| Formula | Space group | Case | Theory | Remark | Transition level above valence band (-2/-3) [eV] | Transition level below conduction band (-2/-3) [eV] |
|---|---|---|---|---|---|---|
| Si2CN4 | Aea2 | interstitial Mn | DD-RSH-CAM | a lower state may be missing; less sure for a partly filled d or f shell; the carriers may be the host's own; a charge may not be stable; this method missed its lab check | 6.65 | 0.80 |